Simulation summary

Formula & Space group & Method & Result \\
\hline
NaBeN & P4/nmm, #129 & DFT-r2SCAN & G-modulus 52 GPa; E-modulus 117 GPa \\
Y$_{4}$Ga$_{3}$Te & Cmcm, #63 & DFT-r2SCAN & incompressibility 69 GPa \\